DFT results

According to PBEsol on r2SCAN geometries, Be at an interstitial site in cubic trinickel silicide in No. 221 (remark: not checked against measurements) has a Be defect formation energy (reference: elemental bulk Be) of 2.30 eV.
According to PBEsol on r2SCAN geometries, Ga at an interstitial site in cubic zirconium nitride in No. 225 (remark: not checked against measurements; it pushes an atom of N off its site) has a Ga defect formation energy (reference: elemental bulk Ga) of 8.26 eV.